Calculated properties

| compound | symmetry | system | method | remark | result |
|---|---|---|---|---|---|
| Sc4O3Se2S | C2 | - | GGA-PBE | - | shortest interatomic distance d_min 2.166 Å |
| PZT 50/50 | P4mm | F(O) center (next to 1 Zr), site fraction 1/24 | GGA-PBEsol | doubtful: it includes the strain energy of another functional's geometry | energy of substitution -0.43 eV |
| TaNb3AsP3 | Pmm2 | - | r2SCAN+SOC | - | average DOS within approximately ±0.4 eV of the Fermi level 0.216 states/eV per atom |
| Bi2Sb2S3TeSe2 | Cm | - | r²SCAN | - | reciprocal of the direction-averaged inverse hole effective mass 0.283 m_0 |